Calculated properties

[GGA-PBEsol] ordered Mg₀.₂₅Cd₀.₇₅S₀.₂₅Se₀.₇₅ (Cm, #8): bulk modulus = 53 GPa
[HSE] barium zinc gallium germanide Ba₂Zn₄Ga₃Ge (C222, #21), Ga-site Hg (HgGa) (5-fold site), substituted fraction x = 1/9: density of states within about 0.4 eV of the Fermi level = 0.383 states/eV per atom
[r²SCAN-L] potassium copper sulfide KCu₄S₃ (P4/mmm, #123), neutral interstitial S (Sᵢ), 32-atom supercell: density of states within about 0.4 eV of the Fermi level = 0.459 states/eV per atom
[vdW-DF2] CdZn4Se2Te3 (Cm), (010) surface, 8.5 Å film: electron affinity = 4.26 eV